Calculated properties

Q: What does PBEsol give for in-plane migration of the substitutional Mn plus Ru-site vacancy pair along the Σ3 (111)[11̄0] symmetric tilt boundary of RuAl with the CsCl structure (remark: not checked against measurements)?
A: The energy change on moving the defect from bulk RuAl to the boundary (negative if energetically favourable) is -0.88 eV.